DFT results

WMoGeSi3 (space group P21/m); DFT-PBE; electronic DOS in a window of about ±0.4 eV centered on the Fermi energy 0.165 states/eV per atom
hexagonal NbZr2HfN4 (space group P-6m2), O_N defect (next to 3 Nb and 3 Zr), 1 of 16 replaced; DFT-PBE; electronic DOS in a window of about ±0.4 eV centered on the Fermi energy 0.331 states/eV per atom
platinum(IV) selenide, Bi_Pt defect in a sheet, 25% Bi-doped; DFT-PBEsol; electronic DOS in a window of about ±0.4 eV centered on the Fermi energy 0.214 states/eV per atom
MoReS2Te2 (space group Imm2), I substituting for S (next to 2 Mo and 1 Re), 1 in 8; DFT (r2SCAN); electronic DOS in a window of about ±0.4 eV centered on the Fermi energy 0.380 states/eV per atom